1. orthorhombic strontium stannate (#62): DFT (r2SCAN) density ρ 6.37 g/cc, ΔE vs. competing phases -39 meV atom⁻¹, atomisation energy per atom 5.20 eV atom⁻¹; vs experimental value: density 6.56 g/cm³ (orthorhombic, powder, X-ray density)
2. VMnBe4 (F-43m): DFT-PBE density ρ 4.35 g/cc, ΔE vs. competing phases -78 meV atom⁻¹, atomisation energy per atom 4.35 eV atom⁻¹, D(E_F) 0.11 per eV per atom
3. KAuBr2 (#205): DFT (r2SCAN) density ρ 4.88 g/cc, ΔE vs. competing phases 23 meV atom⁻¹, atomisation energy per atom 2.81 eV atom⁻¹
4. V3CO3 (Pm-3m): DFT-PBE density ρ 5.34 g/cc, ΔE vs. competing phases 143 meV atom⁻¹, atomisation energy per atom 6.40 eV atom⁻¹, D(E_F) 0.78 per eV per atom
5. Sr3MgCoO6 (Cmcm): r2SCAN+U density ρ 4.92 g/cc, ΔE vs. competing phases 69 meV atom⁻¹
6. Pd2OF2 (C2/c): DFT (r2SCAN) density ρ 6.60 g/cc, atomisation energy per atom 3.62 eV atom⁻¹
7. LiLu2CuTe4 (#156): r2SCAN+rVV10 density ρ 7.14 g/cc, ΔE vs. competing phases 26 meV atom⁻¹, atomisation energy per atom 4.32 eV atom⁻¹
8. CsPdH (#63): DFT (r2SCAN) density ρ 5.01 g/cc, ΔE vs. competing phases -40 meV atom⁻¹, atomisation energy per atom 2.67 eV atom⁻¹
9. CeYNi2P2 (#164): DFT (r2SCAN) density ρ 6.53 g/cc, ΔE vs. competing phases -1 meV atom⁻¹, atomisation energy per atom 5.34 eV atom⁻¹, D(E_F) 0.47 per eV per atom
10. VMnB (#189): DFT (r2SCAN) density ρ 6.85 g/cc, ΔE vs. competing phases 69 meV atom⁻¹, atomisation energy per atom 5.24 eV atom⁻¹, D(E_F) 0.28 per eV per atom
11. Ga2SnBr8 (#12): rev-vdW-DF2 density ρ 3.97 g/cc, ΔE vs. competing phases 14 meV atom⁻¹
12. Tl2PbO2 (Pna21): r2SCAN+rVV10 density ρ 9.56 g/cc, ΔE vs. competing phases 29 meV atom⁻¹, atomisation energy per atom 3.59 eV atom⁻¹
13. Os4Be2Si3 (#65): DFT (LDA) density ρ 13.77 g/cc, D(E_F) 0.36 per eV per atom
14. Eu4As2O (#139): r2SCAN+rVV10 density ρ 7.32 g/cc, ΔE vs. competing phases 3 meV atom⁻¹, atomisation energy per atom 4.55 eV atom⁻¹, D(E_F) 0.09 per eV per atom
15. Li2ZnO2 (#33): DFT (r2SCAN) density ρ 3.98 g/cc, ΔE vs. competing phases 53 meV atom⁻¹, atomisation energy per atom 3.87 eV atom⁻¹
16. KAuF4 (Cc): DFT (r2SCAN) density ρ 4.20 g/cc, atomisation energy per atom 3.21 eV atom⁻¹; vs experimental value: KAuF4 (KBrF4 type, I4/mcm): density 5.07 g/cm³ (powder, X-ray density)
17. NaBaBi (P-62m): DFT (r2SCAN) density ρ 5.49 g/cc, ΔE vs. competing phases -77 meV atom⁻¹, atomisation energy per atom 2.77 eV atom⁻¹
18. SrCaReC2 (#62): DFT (r2SCAN) density ρ 5.66 g/cc, atomisation energy per atom 5.42 eV atom⁻¹, D(E_F) 0.21 per eV per atom
19. baddeleyite-type scandium oxyfluoride: DFT (r2SCAN) density ρ 3.88 g/cc, ΔE vs. competing phases -28 meV atom⁻¹, atomisation energy per atom 6.64 eV atom⁻¹
20. Mn5(NH3)2Se5 (Imm2): r2SCAN+rVV10 density ρ 3.75 g/cc, atomisation energy per atom 3.68 eV atom⁻¹
21. Dy4Ir7Sn6 (#107): DFT (r2SCAN) density ρ 12.99 g/cc, ΔE vs. competing phases 192 meV atom⁻¹, D(E_F) 0.46 per eV per atom
22. Ra2YPaO6 (P4/mnc): DFT (r2SCAN) density ρ 8.30 g/cc, ΔE vs. competing phases -97 meV atom⁻¹, atomisation energy per atom 6.63 eV atom⁻¹
23. CsHg2Br5 (#11): DFT-PBE density ρ 4.81 g/cc, ΔE vs. competing phases -2 meV atom⁻¹, atomisation energy per atom 1.84 eV atom⁻¹
24. BaSrCe2O6 (R3): DFT (r2SCAN) density ρ 5.68 g/cc, ΔE vs. competing phases 59 meV atom⁻¹, atomisation energy per atom 6.26 eV atom⁻¹
25. Ca2Os2O7 (#227): hybrid DFT (HSE06) density ρ 7.10 g/cc
26. Co2WAl (#225): DFT (r2SCAN) density ρ 10.83 g/cc, atomisation energy per atom 5.45 eV atom⁻¹, D(E_F) 0.44 per eV per atom
27. Sr2BeMnN4 (#36): DFT (r2SCAN) density ρ 4.63 g/cc, ΔE vs. competing phases 57 meV atom⁻¹, atomisation energy per atom 4.61 eV atom⁻¹
28. Ba7O4I6 (#12): r2SCAN+rVV10 density ρ 4.88 g/cc, atomisation energy per atom 4.55 eV atom⁻¹
29. CoNbCl6 (R-3): r2SCAN+U density ρ 3.33 g/cc
30. HgTaOF4 (#2): r2SCAN+rVV10 density ρ 7.32 g/cc, ΔE vs. competing phases 22 meV atom⁻¹, atomisation energy per atom 5.04 eV atom⁻¹
31. Ti3WC (#221): DFT (r2SCAN) density ρ 7.80 g/cc, ΔE vs. competing phases 223 meV atom⁻¹, atomisation energy per atom 6.18 eV atom⁻¹, D(E_F) 0.49 per eV per atom
32. CaMn2Al2 (Immm): DFT (r2SCAN) density ρ 3.47 g/cc, atomisation energy per atom 3.27 eV atom⁻¹, D(E_F) 0.491 per eV per atom